First-principles data

PBE run on rhombohedral CuPSe₂ [R3m, rhombohedral] finished: lattice constant a = 4.257 angstrom, c lattice constant = 17.18 angstrom, ρ = 4.665 g/cc, nearest-neighbor distance averaged over all atoms = 2.357 angstrom